Calculated properties

## rhombohedral ordered Mg0.5Zn0.5O (R-3m, No. 166), [11-20] axis strained uniaxially by +0.5%
MACE-MPA-0 (machine-learned potential) results
volume: 10.0 Å³ per atom

## tetragonal ordered Ni3Ga0.5Al0.5 (P4/mmm, No. 123), at a pressure of 3 GPa
DFT (PBEsol) results
spin polarisation near the Fermi level: -38.44 %
largest spin moment on one atom: 0.243 μB

## AlGaAs2 (P-4m2)
DFT (PBEsol) results
volume: 22.8 Å³ per atom

## tetragonal CoAgAl (I4mm, No. 107)
revPBE results
density of states within about 0.2 eV of the Fermi level: 0.515 states/eV per atom
mean Fermi velocity: 4.095 10⁵ m/s